First-principles data

PBE+D3 run on Bi4S3Se3 in C2/m, sheet, 1 layer (remark: doubtful: it includes the strain energy of another functional's geometry) finished: formation energy from the elements = -0.37 eV atom⁻¹
SevenNet-l3i5 (machine-learned potential) run on BaSrCuO3 in Pmmn finished: formation energy from the elements = -2.01 eV atom⁻¹
PET-OMAD-S (machine-learned potential) run on In2GaSc3N6 in No. 157 finished: formation energy from the elements = -0.98 eV atom⁻¹
MACE-MPA-0 (machine-learned potential) run on BaSrTiZrO6 in No. 47 finished: formation energy from the elements = -3.29 eV atom⁻¹
optB88-vdW run on yttrium(III) oxide in No. 114 (remark: doubtful: it includes the strain energy of another functional's geometry) finished: formation energy from the elements = -3.69 eV atom⁻¹; vs measured: Y2O3 (Ia-3): formation enthalpy -1906.7 kJ/mol
MS2 run on CsKPbO3 in No. 11 (remark: doubtful: it includes the strain energy of another functional's geometry) finished: formation energy from the elements = -1.36 eV atom⁻¹
r²SCAN run on Na2CdPb in F-43m (remark: doubtful: it includes the strain energy of another functional's geometry) finished: formation energy from the elements = -0.22 eV atom⁻¹
rev-vdW-DF2 run on WMoSeTe3 in No. 12, nanosheet, 1 ML finished: formation energy from the elements = -0.18 eV atom⁻¹